Calculations on NiGe4 [I4/mmm] with DFT (r2SCAN) yield a ρ_calc of 6.58 g/cm^3, an energy relative to the most stable decomposition products of 245 meV atom⁻¹, an E_coh of 3.89 eV per atom and a density of states at the Fermi level of 0.26 per eV per atom. With DFT (r2SCAN), we obtain for K4Ag3SnF14 [R-3m] a ρ_calc of 3.83 g/cm^3, an energy relative to the most stable decomposition products of 43 meV atom⁻¹ and an E_coh of 3.54 eV per atom. With DFT (r2SCAN), we obtain for Y4B3 [P-31m] a ρ_calc of 4.51 g/cm^3, an energy relative to the most stable decomposition products of 40 meV atom⁻¹, an E_coh of 5.37 eV per atom and a density of states at the Fermi level of 0.48 per eV per atom. Calculations on HgNi2O3 [R-3m] with r2SCAN+U yield a ρ_calc of 8.82 g/cm^3 and an energy relative to the most stable decomposition products of 24 meV atom⁻¹. With DFT (r2SCAN), we obtain for Y2Sc3Ni3 [P21/c] a ρ_calc of 5.05 g/cm^3, an energy relative to the most stable decomposition products of 51 meV atom⁻¹, an E_coh of 4.58 eV per atom and a density of states at the Fermi level of 0.79 per eV per atom. With DFT (r2SCAN), we obtain for Zr2TiMo5N3 [P4/mmm] a ρ_calc of 8.51 g/cm^3, an E_coh of 6.34 eV per atom and a density of states at the Fermi level of 0.359 per eV per atom. Calculations on ScTi2CN2 [Immm] with DFT (r2SCAN) yield a ρ_calc of 4.87 g/cm^3, an energy relative to the most stable decomposition products of 73 meV atom⁻¹, an E_coh of 6.76 eV per atom and a density of states at the Fermi level of 0.24 per eV per atom. With DFT-PBEsol, we obtain for Sc2TiMnRh2 [P-3m1] a ρ_calc of 7.34 g/cm^3, an energy relative to the most stable decomposition products of 179 meV atom⁻¹ and a density of states at the Fermi level of 0.70 per eV per atom. With DFT (r2SCAN), we obtain for TiGa3Si2 [Pmmn] a ρ_calc of 5.39 g/cm^3, an energy relative to the most stable decomposition products of 95 meV atom⁻¹, an E_coh of 3.94 eV per atom and a density of states at the Fermi level of 0.33 per eV per atom. Calculations on Cu4(SO4)Se [P4/nbm] with r2SCAN+rVV10 yield a ρ_calc of 5.26 g/cm^3, an energy relative to the most stable decomposition products of 157 meV atom⁻¹, an E_coh of 4.02 eV per atom and a density of states at the Fermi level of 0.35 per eV per atom. Calculations on Hf2Ni6Al5 [Pm-3] with DFT (r2SCAN) yield a ρ_calc of 8.11 g/cm^3, an energy relative to the most stable decomposition products of 38 meV atom⁻¹, an E_coh of 5.14 eV per atom and a density of states at the Fermi level of 0.46 per eV per atom. Calculations on NiAl3Ge3 [Pmm2] with DFT (r2SCAN) yield a ρ_calc of 4.69 g/cm^3, an energy relative to the most stable decomposition products of 46 meV atom⁻¹, an E_coh of 4.06 eV per atom and a density of states at the Fermi level of 0.22 per eV per atom.